First-principles data

Formula & Case & Theory & Remark & Adsorption energy before reaction (negative if bound) [eV] & Reaction energy from separated reactants to separated products [eV] & Reaction energy at the most stable site found, from separated reactants to separated products [eV] & Reaction energy ΔE, separated reactants → adsorbed products (before desorption) [eV] & Product desorption energy [eV] \\
\hline
(0001) surface of β-Si3N4 covered by 6.0 NH2 and 6.0 NH per nm² & reaction N-GaMe2* + NH3 → N-GaMe(NH2)* + CH4 (co-reactant's ligand exchange; following N-H* + GaMe3 → N-GaMe2* + CH4; the grafted Ga is bonded to one N and one NH2 of the surface), 1.50 nm² simulation cell & RPBE//r²SCAN+rVV10 & not checked against measurements & -0.11 & -0.57 & -0.81 & -0.48 & -0.08 \\